DFT results

| Formula | System | Functional | Remark | Result |
|---|---|---|---|---|
| an isolated pair of neutral S and Sc atoms | lowest electronic state found, spin-unrestricted | scalar-relativistic r2SCAN | - | number of unpaired electrons (nα − nβ) at r = 0.45 Å 1; number of unpaired electrons (nα − nβ) at r = 0.5 Å 1; number of unpaired electrons (nα − nβ) at r = 0.6 Å 3; number of unpaired electrons (nα − nβ) at r = 0.7 Å 5; number of unpaired electrons (nα − nβ) at r = 0.8 Å 3; number of unpaired electrons (nα − nβ) at r = 0.9 Å 3 |
| pair of neutral Zn and Sn atoms in vacuum | lowest electronic state found, unrestricted calculation | scalar-relativistic r2SCAN | - | number of unpaired electrons (nα − nβ) at r = 0.3 Å 2; number of unpaired electrons (nα − nβ) at r = 0.4 Å 0.00; number of unpaired electrons (nα − nβ) at r = 0.45 Å 0.00; number of unpaired electrons (nα − nβ) at r = 0.5 Å 0.00; number of unpaired electrons (nα − nβ) at r = 0.6 Å 0.00; number of unpaired electrons (nα − nβ) at r = 0.7 Å 0.00 |
| pair of neutral Sr and Pt atoms in vacuum | lowest electronic state found, unrestricted calculation | scalar-relativistic r2SCAN | - | number of unpaired electrons (nα − nβ) at r = 1.5 Å 0.00; number of unpaired electrons (nα − nβ) at r = 1.6 Å 0.00; number of unpaired electrons (nα − nβ) at r = 1.8 Å 0.00; number of unpaired electrons (nα − nβ) at r = 2 Å 0.00; number of unpaired electrons (nα − nβ) at r = 2.2 Å 0.00 |
| pair of neutral Tc and Sn atoms in vacuum | lowest electronic state found, unrestricted calculation | scalar-relativistic MP2 | unlike r2SCAN's | number of unpaired electrons (nα − nβ) at r = 1.5 Å 1; number of unpaired electrons (nα − nβ) at r = 1.8 Å 1 |
| pair of neutral I and W atoms in vacuum | lowest electronic state found, unrestricted calculation | scalar-relativistic r2SCAN | spin-contaminated, so the true ground state's may differ | number of unpaired electrons (nα − nβ) at r = 0.45 Å 1; number of unpaired electrons (nα − nβ) at r = 0.5 Å 1 |
| an isolated pair of neutral Ar and Nb atoms | lowest electronic state found, spin-unrestricted | scalar-relativistic Hartree-Fock | unlike r2SCAN's | number of unpaired electrons (nα − nβ) at r = 0.3 Å 5; number of unpaired electrons (nα − nβ) at r = 0.4 Å 3; number of unpaired electrons (nα − nβ) at r = 0.45 Å 3; number of unpaired electrons (nα − nβ) at r = 0.7 Å 3; number of unpaired electrons (nα − nβ) at r = 1 Å 3; number of unpaired electrons (nα − nβ) at r = 1.3 Å 5 |
| pair of neutral Cs and Ta atoms in vacuum | lowest electronic state found, unrestricted calculation | scalar-relativistic r2SCAN | - | number of unpaired electrons (nα − nβ) at r = 2.8 Å 4 |
| pair of neutral Sr and Xe atoms in vacuum | lowest electronic state found, unrestricted calculation | scalar-relativistic CCSD(T) | unlike r2SCAN's | number of unpaired electrons (nα − nβ) at r = 0.4 Å 0.00; number of unpaired electrons (nα − nβ) at r = 1.3 Å 2; number of unpaired electrons (nα − nβ) at r = 1.5 Å 0.00 |
| pair of neutral Al and Se atoms in vacuum | lowest electronic state found, unrestricted calculation | scalar-relativistic r2SCAN | - | number of unpaired electrons (nα − nβ) at r = 0.2 Å 3; number of unpaired electrons (nα − nβ) at r = 0.25 Å 3; number of unpaired electrons (nα − nβ) at r = 0.3 Å 3; number of unpaired electrons (nα − nβ) at r = 0.35 Å 3; number of unpaired electrons (nα − nβ) at r = 0.4 Å 1; number of unpaired electrons (nα − nβ) at r = 0.45 Å 1 |
| pair of neutral Y and Au atoms in vacuum | lowest electronic state found, unrestricted calculation | scalar-relativistic MP2 | unlike r2SCAN's | number of unpaired electrons (nα − nβ) at r = 0.4 Å 0.00 |
| pair of neutral Os and Pb atoms in vacuum | lowest electronic state found, unrestricted calculation | scalar-relativistic Hartree-Fock | unlike r2SCAN's | number of unpaired electrons (nα − nβ) at r = 0.5 Å 0.00 |
| pair of neutral Zn and Ba atoms in vacuum | lowest electronic state found, unrestricted calculation | scalar-relativistic r2SCAN | - | number of unpaired electrons (nα − nβ) at r = 0.45 Å 4; number of unpaired electrons (nα − nβ) at r = 0.5 Å 4; number of unpaired electrons (nα − nβ) at r = 0.6 Å 4; number of unpaired electrons (nα − nβ) at r = 0.7 Å 2; number of unpaired electrons (nα − nβ) at r = 0.8 Å 2; number of unpaired electrons (nα − nβ) at r = 0.9 Å 2 |